First-principles data

HSE06 hybrid DFT gives Ti2OsO6 (titanium osmium oxide) [P21/c, #14] an average altermagnetic splitting ⟨ΔE⟩ from HSE06 of 0.099 eV.